L12 MgAg3 was studied in PBEsol, where its electronic density of states near the Fermi level (within about 0.2 eV) equals 0.283 states/eV per atom and its Fermi velocity averaged over the Fermi surface equals 12.68 10⁵ m/s.
Pb2HfTaO6 (P4/mmm) was studied in PBE, where its electronic density of states near the Fermi level (within about 0.2 eV) equals 0.365 states/eV per atom.